| Compound | Space group | Method | Result |
|---|---|---|---|
| MgAg14Ga | Amm2 | r²SCAN | maximum ρλ over the transport axes 13.0 ×10⁻¹⁶ Ω m² |
| monoclinic CoMn2Te4 | C2/m, #12 | r²SCAN | net magnetic moment μ 1.3 Bohr magnetons per atom |
| tetragonal ordered SrAg2In0.5Al1.5 | P-4m2, #115 | r²SCAN | interband imaginary permittivity ε″ at 0.5 eV 88; interband imaginary permittivity ε″ at 0.75 eV 46; interband imaginary permittivity ε″ at 1 eV 26; interband imaginary permittivity ε″ at 1.25 eV 23; interband imaginary permittivity ε″ at 1.5 eV 19; interband imaginary permittivity ε″ at 2 eV 12 |
| LaY2InC | P4/mmm | r²SCAN | interband imaginary permittivity ε″ at 0.5 eV 24; interband imaginary permittivity ε″ at 0.75 eV 20; interband imaginary permittivity ε″ at 1 eV 16; interband imaginary permittivity ε″ at 1.25 eV 16; interband imaginary permittivity ε″ at 1.5 eV 19; interband imaginary permittivity ε″ at 2 eV 18 |
| orthorhombic YPtCu | Cmcm, #63 | r²SCAN | L* (CIELAB colour) 75; a* (CIELAB colour) 2; yellowness (b*) 1; chroma C* 2 |
| monoclinic C12H12Cl2N4O4Pd | Cc, #9 | r2SCAN+rVV10 | E_hull 378 meV/atom; cohesive energy Ec 4.70 eV per atom; D_calc 1.99 g cm⁻³ |
| tetragonal Zr2Nb2Pt | I4/mmm, #139 | r²SCAN | elastic stiffness constant C11 235 GPa; elastic stiffness constant C12 119 GPa; elastic stiffness constant C13 120 GPa; elastic stiffness constant C33 230 GPa; elastic stiffness constant C44 47.0 GPa; elastic stiffness constant C66 48.7 GPa |
| monoclinic Ca3BiP | P2_1/m, #11 | HSE | computed minimum direct band gap 0.81 eV; computed SOC-corrected band gap 0.67 eV; computed smallest direct gap including spin–orbit coupling (SOC) 0.67 eV |
| monoclinic La4Ti3O8S4 | C2, #5 | r²SCAN | E_hull 0.0 meV/atom; cohesive energy Ec 6.56 eV per atom; D_calc 5.17 g cm⁻³ |
| monoclinic SrCa3Cu | P2_1/m, #11 | r²SCAN | strontium electric field gradient (Vzz) -1.52 ×10²¹ V/m²; η of the EFG at Sr 0.30; modulus of the strontium nuclear quadrupole coupling e²Qq/h 11.2 MHz; maximum strontium nuclear quadrupole resonance (NQR) frequency 1.86 MHz; copper electric field gradient (Vzz) 2.74 ×10²¹ V/m²; η of the EFG at Cu 0.72 |
| VRuAu | P4/nmm | r²SCAN | formation energy per atom -0.1 eV per atom |
| tetragonal Sc4CBi2 | I4/mmm, #139 | r²SCAN | carbon electric field gradient (Vzz) 0.18 ×10²¹ V/m²; η of the EFG at C 0.00; bismuth electric field gradient (Vzz) -9.78 ×10²¹ V/m²; η of the EFG at Bi 0.00; modulus of the bismuth nuclear quadrupole coupling e²Qq/h 99.8 MHz; maximum bismuth nuclear quadrupole resonance (NQR) frequency 16.6 MHz |
| C10H8Cl2N2OPb | C2 | r2SCAN+rVV10 shifted to the HSE06 gap | RI (long-wavelength limit) 1.95; ion-clamped dielectric constant 3.82; real refractive index (589 nm) 2.08; zero-frequency electronic birefringence Δn(0) 0.366; optical birefringence at 589 nm 0.513; Abbe number 7.9 |
| thiospinel NiFe2S4 | - | r²SCAN | DOS(EF) 0.39 per eV per atom |
| KIn2GaBr4 | P2/m | r2SCAN+rVV10 | DOS-weighted average of E − E_VBM over occupied Ga 4s states -3.85 eV; 4p orbital population per Ga atom (occupied states) 0.9; 4p orbital population per Br atom (occupied states) 5.4; DOS-weighted average of E − E_VBM over occupied Br 4p states -2.90 eV |
| tetragonal Ba2RhBiN | P4/mmm, #123 | r2SCAN+rVV10 | interband imaginary permittivity ε″ at 3 eV 9.3; interband imaginary permittivity ε″ at 5 eV 6.2 |